Computed values

Crystal & Space group & System & Functional & Remark & Substitution energy [eV] \\
\hline
monoclinic Cu$_{2}$SiS$_{3}$ & - & silicon-site gallium (Ga$_\text{Si}$), 1 in 6 & SevenNet-0 (machine-learned potential) & - & -0.35 \\
CrB-type scandium monosilicide & - & scandium-site hafnium (Hf$_\text{Sc}$), 1 in 14 & MACE-MPA-0 (machine-learned potential) & - & 0.06 \\
TiAu$_{4}$ & C2/m, #12 & titanium-site lithium (Li$_\text{Ti}$), 1 in 6 & DFT-HSE06 & - & -0.43 \\
HP-clinoenstatite magnesium metasilicate & - & oxygen-site carbon (C$_\text{O}$) (4-fold site), 1 in 24 & TM & doubtful: it includes the strain energy of another functional's geometry & 8.87 \\
Cd$_{2}$Hg$_{3}$Zn$_{2}$Te$_{7}$ & Cm, #8 & tellurium-site selenium (Se$_\text{Te}$) (site 3 of 7), 1 in 21 & PET-OMat-S (machine-learned potential) & - & -0.05 \\
Zr$_{5}$SnSb$_{2}$ & C2/c, #15 & tin-site indium (In$_\text{Sn}$), 1 in 4 & MACE-MPA-0 (machine-learned potential) & - & 0.55 \\
ZrAuGa$_{2}$ & P4/mmm, #123 & gallium-site cadmium (Cd$_\text{Ga}$), 1 in 16 & r2SCAN+SOC & doubtful: it includes the strain energy of another functional's geometry & 0.56 \\
H$_{2}$MnPO$_{5}$ & C2/c, #15 & oxygen-site sulfur (S$_\text{O}$) (next to 1 P), 1 in 20 & OFR2 & not the ground state; doubtful: it includes the strain energy of another functional's geometry & 3.09 \\
tetradymite-type Bi$_{2}$Te$_{2}$Se & - & tellurium-site bromine (Br$_\text{Te}$), 1 in 14 & PET-OMat-S+D3(BJ) (machine-learned potential) & - & -0.67 \\
LaNiIn & P31m & Cd substituting for In, 1 in 9 & DFT-HSE06 & - & 0.53 \\
δ-FeAl$_{3}$Si$_{2}$ & Pbcn, #60 & iron-site manganese (Mn$_\text{Fe}$), 1 in 4 & DFT (LDA) & - & 0.50 \\
Ta$_{6}$W$_{5}$Al & C2/m, #12 & tungsten-site zirconium (Zr$_\text{W}$) (site 3 of 3), 1 in 10 & PET-OMat-S (machine-learned potential) & - & 0.88 \\
Ba4Pd3 & I-43d & Li substituting for Pd, 1 in 12 & r2SCAN+rVV10 & doubtful & 1.62 \\
Cs$_{2}$NiBrCl$_{5}$ & I4mm, #107 & bromine-site tellurium (Te$_\text{Br}$), 1 in 4 & DFT-PBEsol & doubtful & -1.27 \\
In$_{7}$P$_{2}$As$_{4}$Sb & Cm, #8 & indium-site silicon (Si$_\text{In}$) (site 7 of 7), 1 in 21 & DFT-PBEsol & doubtful & 0.95 \\
ScVO$_{4}$ (scandium vanadate) & Cmcm, #63 & vanadium-site tantalum (Ta$_\text{V}$), 1 in 6 & DFT-r2SCAN & - & -0.95 \\